First-principles data

tetragonal LiBa<sub>2</sub>GaP<sub>2</sub>Se in I-4m2 was studied in r2SCAN, where its cell volume per atom equals 24.1 Å^3/atom.
tetragonal Be<sub>2</sub>PdO<sub>3</sub> in P4<sub>2</sub>/mmc was studied in r2SCAN, where its cell volume per atom equals 8.6 Å^3/atom.
SiS2F12 in P-3 was studied in r2SCAN+rVV10, where its cell volume per atom equals 13.5 Å^3/atom.
Within r2SCAN, Mg2InGa4 in I4/mmm is found to have a cell volume per atom of 19.8 Å^3/atom.